Simulation summary

Crystal & Symmetry & System & Method & Maximum distance from Ti to its first-shell neighbors [angstrom] & (V − V$_{0}$)/V$_{0}$ [%] \\
\hline
Ti5Te & Cmmm & at 16 GPa & PBEsol & 3.031 & -10.62 \\